Computed values

formula  space group  system  theory  result
ZrMnGe  I4/mmm  +0.75% uniaxial strain along [001]  PBEsol+DMFT  maximum long-time d-shell magnetic moment in the paramagnetic phase 2.086 Bohr magnetons; largest instantaneous d-shell magnetic moment 2.741 Bohr magnetons
P3Rh4Sr  P4/mmm  +1.2% shear strain between [110] and [001]  PBEsol+DMFT  maximum long-time d-shell magnetic moment in the paramagnetic phase 0.037 Bohr magnetons; largest instantaneous d-shell magnetic moment 1.199 Bohr magnetons; mass enhancement m*/m 1.061
CdGe2MgRh8Zn4  I4/mmm  -  PBEsol+DMFT  maximum long-time d-shell magnetic moment in the paramagnetic phase 0.048 Bohr magnetons; largest instantaneous d-shell magnetic moment 1.093 Bohr magnetons; mass enhancement m*/m 1.133
Ag5BrCo2S4  I4mm  on the lattice of Na5Co2S4Br  PBEsol+DMFT  maximum long-time d-shell magnetic moment in the paramagnetic phase 2.760 Bohr magnetons; largest instantaneous d-shell magnetic moment 2.813 Bohr magnetons
Ti6Al2O  P-3m1  at 9 GPa  PBEsol+DMFT  maximum long-time d-shell magnetic moment in the paramagnetic phase 0.216 Bohr magnetons; largest instantaneous d-shell magnetic moment 1.647 Bohr magnetons; mass enhancement m*/m 1.265
WCo5  Cmmm  +1.2% biaxial strain in the (001) plane  PBEsol+DMFT  maximum long-time d-shell magnetic moment in the paramagnetic phase 0.434 Bohr magnetons; largest instantaneous d-shell magnetic moment 1.513 Bohr magnetons; mass enhancement m*/m 1.675
N2TiV  R-3m  -0.75% biaxial strain in the (0001) plane  PBEsol+DMFT  maximum long-time d-shell magnetic moment in the paramagnetic phase 0.654 Bohr magnetons; largest instantaneous d-shell magnetic moment 1.893 Bohr magnetons; mass enhancement m*/m 1.682
Co4NiRu  P-6m2  -  PBEsol+DMFT  maximum long-time d-shell magnetic moment in the paramagnetic phase 0.795 Bohr magnetons; largest instantaneous d-shell magnetic moment 1.619 Bohr magnetons; mass enhancement m*/m 2.031
C2Mn6O  P-42_1m  -  PBEsol+DMFT  maximum long-time d-shell magnetic moment in the paramagnetic phase 3.599 Bohr magnetons; largest instantaneous d-shell magnetic moment 3.766 Bohr magnetons
Mo2Pt2Se5Te3  P3m1  -  PBEsol+DMFT  maximum long-time d-shell magnetic moment in the paramagnetic phase 1.391 Bohr magnetons; largest instantaneous d-shell magnetic moment 2.268 Bohr magnetons; mass enhancement m*/m 1.997
CrS2 (chromium disulfide)  P-3m1  -  PBEsol+DMFT  maximum long-time d-shell magnetic moment in the paramagnetic phase 2.277 Bohr magnetons; largest instantaneous d-shell magnetic moment 2.783 Bohr magnetons
MoNbPt6  P4/mmm  -  PBEsol+DMFT  maximum long-time d-shell magnetic moment in the paramagnetic phase 1.253 Bohr magnetons; largest instantaneous d-shell magnetic moment 2.160 Bohr magnetons; mass enhancement m*/m 1.550
LaRuC2  Amm2  -  PBEsol+DMFT  maximum long-time d-shell magnetic moment in the paramagnetic phase 0.138 Bohr magnetons; largest instantaneous d-shell magnetic moment 1.541 Bohr magnetons; mass enhancement m*/m 1.111
orthorhombic lanthanum titanium trioxide  -  -  PBEsol+DMFT  maximum long-time d-shell magnetic moment in the paramagnetic phase 0.444 Bohr magnetons; largest instantaneous d-shell magnetic moment 1.349 Bohr magnetons; mass enhancement m*/m 1.851
cubic perovskite NbO3Sr  -  -  PBEsol+DMFT  maximum long-time d-shell magnetic moment in the paramagnetic phase 0.175 Bohr magnetons; largest instantaneous d-shell magnetic moment 1.493 Bohr magnetons; mass enhancement m*/m 1.218
Co4La3LuSn2  Amm2  -  PBEsol+DMFT  maximum long-time d-shell magnetic moment in the paramagnetic phase 0.431 Bohr magnetons; largest instantaneous d-shell magnetic moment 1.479 Bohr magnetons; mass enhancement m*/m 1.618